{"formula": "KLiZn3O4", "sg": "Cm", "xc": "PBEsol+D3", "theoretical energy gap [eV]": 1.70}
{"formula": "In8CuCoNi2", "sg": "P422, no. 89", "case": "cell parameters taken from Ni2AgCuIn8", "xc": "rVV10", "theoretical energy gap [eV]": 0.00}
{"formula": "Pd2B", "sg": "Pnnm, no. 58", "xc": "hybrid DFT (HSE06)", "theoretical energy gap [eV]": 0.00}
{"formula": "HgPb5Se6", "sg": "C2/m, no. 12", "case": "+0.75% equibiaxial strain in (001)", "xc": "hybrid DFT (HSE06)", "theoretical energy gap [eV]": 0.67}